We ran rSCAN on Cs3NiO2 in P42/mnm and found that its total magnetic moment per atom is 0.17 Bohr magnetons per atom.
We ran LDA+SOC on α′-CoFe ((110)-plane biaxial strain: +1.5%) and found that its mean density of states in a window of roughly ±0.2 eV centred on E_F is 0.999 states/eV per atom, its largest on-site spin moment is 2.621 μB and its maximum absolute local orbital moment is 0.068 μB. In the lab, unstrained CoFe (Pm-3m) shows an ordered moment of 2.9 μB (for Fe, ordered alloy, neutron diffraction and magnetometer).
We ran PBEsol+SOC on La2NiCuSi4 in Amm2 and found that its calculated bandgap energy is 0.00 eV.
When C18H4Cl4As4S4 in P-1 (uniaxially strained by -1.5% along [001]) is calculated with r²SCAN+D3(BJ), the effective mass of electrons is 3.06 m_e.
When MgPb3Sn2S6 in P3m1 ((0001)-plane biaxial strain: -1%) is calculated with SG4, the calculated bandgap energy is 0.00 eV.
When Lu3CuSnSe7 in P6_3 is calculated with PBEsol, the effective mass of electrons is 0.35 m_e.
When ordered Mg0.875Cd0.125 in P-6m2 is calculated with HSE06, the V/N is 22.2 Å^3/atom.
When Ti3MoGa2 in Cmmm is calculated with LDA (remark: doubtful: it includes the strain energy of another functional's geometry), the E_form is -0.48 eV/atom.